Simulation summary

With HSE06-D3(BJ)//r2SCAN+rVV10, we obtain for the reaction O-H* + SiCl4 → O-SiCl3* + HCl (first ligand exchange) on monoclinic HfO2(-111) ALD starting surface with 2.3 terminal hydroxyls and 2.3 bridging hydroxyls (OH) per nm² (1.31 nm² surface cell) (remark: r2SCAN+rVV10 missed its lab check on barriers; a higher saddle may lie on the way; no saddle was found) an energy barrier measured from the start of the path of 1.52 eV.
With rev-vdW-DF2//r2SCAN+rVV10, we obtain for the etch step (*Si)2Si(OH)2 + H2O(g) + NH3(g) → (*Si)Si(OH)3 + *SiH + NH3(g) (H2O breaking the Si-Si back bond, with NH3 as the proton's relay; once the site has reacted with 1 H2O) on Si(100)-(2×1):H with one H on each dimer atom (1.18 nm² surface cell) (remark: r2SCAN+rVV10 missed its lab check on barriers; a higher saddle may lie on the way; the saddle covers only part of the step) a barrier height measured from the adsorbed state of 1.03 eV, an energy of the transition state relative to the isolated reactants of 0.02 eV and a reverse reaction barrier with the products still adsorbed of 1.23 eV.
Calculations on the reaction GeH4 → GeH3* + H* (with the H going to the surface's N, opening one of the surface's Si-N bonds) on amorphous Si3N4 with 4.3×10¹⁴ cm⁻² NH2 and 4.3×10¹⁴ cm⁻² NH (1.16 nm² supercell) with rev-vdW-DF2//r2SCAN+rVV10 (remark: r2SCAN+rVV10 missed its lab check on barriers; its edge-sharing tetrahedra may be unusually reactive; one patch of a glass that a learned potential made; the slab has a lower form) yield a barrier height measured from the adsorbed state of 0.94 eV and an apparent barrier (transition state vs. separated reactants) of 0.64 eV.
Calculations on the reaction SiMe3(NMe2) → SiMe3* + NMe2* (dissociative adsorption) on bare GaAs(110) (1.35 nm² cell) with HSE06-D3(BJ)//r2SCAN+rVV10 (remark: r2SCAN+rVV10 missed its lab check on barriers) yield a ΔE‡ (from the adsorbed state) of 1.28 eV, an apparent activation energy (TS relative to the separated reactants) of 0.09 eV, a barrier for the reverse reaction of 0.98 eV and a maximum uphill energy along the reaction pathway, from any state to any later one of 1.28 eV.